Calculated properties

reaction Al(C2H5)3* → Al(C2H5)2* + C2H5* on Al/Ni-terminated NiAl(110) precovered with 3.0 (EtCp) per nm², lateral cell area: 1.64 nm²; RPBE//rev-vdW-DF2; energy of the activated complex relative to the reactant in the gas phase 1.49 eV
F-on-N substitution close to the Al2O3/GaN(0001) heterointerface, at a depth of 0.4 Å in GaN, measured from interface 1 between its Ga face (0001) and Al2O3; HISS (remark: one site in one model; a metastable level in HSE06; the same calculation in HSE06 missed its lab check); ε(+2/+1) − E_VBM, GaN 3.09 eV
(10-10) surface of AlN with one NH2 group bound to each outermost aluminum atom and one hydrogen atom to each outermost nitrogen atom, O atom (bonded to Mo; accepting an H bond from N; one of 2 alike) of intact adsorbed MoO2Cl2, adsorbate coverage of 1.08 per nm²; r²SCAN ΔSCF on r²SCAN+rVV10 geometries (remark: its lab check passed, but had no case like this; less sure, as electrons probably drifted into a level that the hole pulls down); O 1s binding energy (referenced to the vacuum level of the adsorbate-free surface, calibrated to one measured line) 534.73 eV
amorphous Ga2O3, interstitial H (charge 0; as unbonded H; nearest metals Ga at 2.4 Å, Ga at 2.4 Å, Ga at 2.5 Å, Ga at 2.7 Å and Ga at 3.0 Å); HSE06 (remark: not checked against measurements; a learned potential made the glass); −U/2 with U = E(q+1) + E(q−1) − 2E(q), positive if this form is never stable, counting only the hydride at -1 1.94 eV